Simulation summary

Within SevenNet-0 (machine-learned potential), an As_{Sn} center in 4H-tin disulfide (1 of 8 replaced) (remark: doubtful: it includes the strain energy of another functional's geometry) is found to have a substitution energy of 1.26 eV.
A C_{N} center (site 8 of 8) in MoW5Ta2N8 (#1) (1 of 16 replaced) was studied in PBEsol, where its substitution energy equals 0.07 eV.
Within HSE06, a Br_{S} center (next to 1 Ga and 2 In) in GaInS2Se (#8) (1 of 12 replaced) is found to have a substitution energy of 1.60 eV.
A Rh_{Ag} center in delafossite silver indium oxide (#166) (1 of 7 replaced) was studied in HSE06 (remark: doubtful: it includes the strain energy of another functional's geometry), where its substitution energy equals 0.92 eV.
Fe substituting for Ti in TiCu2Al (Fm-3m) (1 in 8) was studied in PBEsol, where its substitution energy equals 1.53 eV.
A Gd_{Sr} center (4-fold site) in strontium hafnate (#63) (1 of 8 replaced) was studied in PBEsol, where its substitution energy equals 0.94 eV.
Ag substituting for Cu in TaIrCu4 (F-43m) (1 in 16) was studied in mBEEF (remark: doubtful: it includes the strain energy of another functional's geometry), where its substitution energy equals 1.48 eV.
Within HSE06, Zr substituting for V in corundum-type V2O3 (R-3c) (1 in 16) is found to have a substitution energy of -1.30 eV.
Within r2SCAN, a Mg_{Zn} center in ZnNiIrBa (#160) (1 of 8 replaced) is found to have a substitution energy of 0.66 eV.
Within r2SCAN, Na substituting for Sr in SrCa2Cu2 (P4/mbm) (1 in 6) is found to have a substitution energy of 0.14 eV.
Within r2SCAN, Ru substituting for Fe in FeNi5P (P4/mmm) (1 in 4) is found to have a substitution energy of 1.18 eV.
Within HSE06, a Ca_{Mg} center in PtRh2Mg (#123) (1 of 8 replaced) is found to have a substitution energy of 0.69 eV.
Within rMS-RPBEl, W substituting for Mo in Mo2GaC MAX phase (P63/mmc) (1 in 16) (remark: doubtful: it includes the strain energy of another functional's geometry) is found to have a substitution energy of 0.39 eV.
Within r2SCAN, an O_{N} center (next to 2 In, 2 Sc and 2 Y) in In3Sc4YN8 (#12) (1 of 16 replaced) is found to have a substitution energy of -2.47 eV.
Within MACE-MPA-0 (machine-learned potential), a W_{Ir} center in L12 Ir3V (1 of 24 replaced) is found to have a substitution energy of 0.64 eV.
Within LDA, a Pb_{Te} center (site 3 of 3) in alpha-arsenic telluride (1 of 18 replaced) (remark: doubtful: it includes the strain energy of another functional's geometry) is found to have a substitution energy of 0.88 eV.
A Pt_{Ni} center (site 2 of 2) in α-nickel molybdate (1 of 4 replaced) was studied in r2SCAN, where its substitution energy equals 3.43 eV.
Within WC, a Pb_{Mg} center in Sn3Pd3Mg2 (#193) (1 of 8 replaced) (remark: doubtful: it includes the strain energy of another functional's geometry) is found to have a substitution energy of 1.39 eV.
Within r2SCAN, an Os_{Re} center (site 2 of 3) in Re6Cs4Se13 (#15) (1 of 12 replaced) is found to have a substitution energy of 1.26 eV.
An Al_{Ge} center (next to 3 Ir) in RhIrMg4Ge2 (#187) (1 of 8 replaced) was studied in r2SCAN, where its substitution energy equals -0.23 eV.
C substituting for N in BN (F-43m) (1 in 27) was studied in optB88-vdW (remark: doubtful: it includes the strain energy of another functional's geometry), where its substitution energy equals 4.98 eV.
A Ni_{Pt} center (8-fold site) in Pt3YAs (#107) (1 of 15 replaced) was studied in PBEsol, where its substitution energy equals 0.22 eV.
Mn substituting for Ru (13-fold site) in MoRu3Si2 (P4/mmm) (1 in 12) was studied in PBEsol, where its substitution energy equals 0.59 eV.
Within MACE-MPA-0+D3(BJ) (machine-learned potential), a Si_{Ga} center (site 3 of 4) in Ga4In4P3As5 (#156) (1 of 12 replaced) is found to have a substitution energy of 0.88 eV.
A Hf_{Ti} center in ilmenite nickel titanate (1 of 8 replaced) was studied in PBEsol (remark: not the ground state), where its substitution energy equals -0.47 eV.
Within PET-OMat-S (machine-learned potential), an As_{Al} center in manganese aluminum (#221) (1 of 16 replaced) is found to have a substitution energy of 0.71 eV.
Within PBEsol, Cd substituting for In (site 2 of 4) in In4AlAsSb4 (P1) (1 in 12) (remark: doubtful) is found to have a substitution energy of 0.44 eV.
A Mg_{Ti} center (13-fold site) in Ru2Ti3Zr (#123) (1 of 12 replaced) was studied in r2SCAN, where its substitution energy equals 0.81 eV.
Within PET-OMat-S (machine-learned potential), a Ru_{Fe} center in Ni3Co3Fe2 (#2) (1 of 8 replaced) is found to have a substitution energy of 0.50 eV.
A Sb_{Se} center (site 4 of 4) in Pb4Mg3S3Se4 (#8) (1 of 12 replaced) was studied in SevenNet-l3i5 (machine-learned potential), where its substitution energy equals 1.80 eV.
An Au_{Pb} center (6-fold site) in lead sulfide (#11) (1 of 16 replaced) was studied in r2SCAN, where its substitution energy equals 2.10 eV.
A Hf_{Nb} center in RhFe4Nb (#216) (1 of 4 replaced) was studied in r2SCAN (remark: doubtful), where its substitution energy equals -0.76 eV.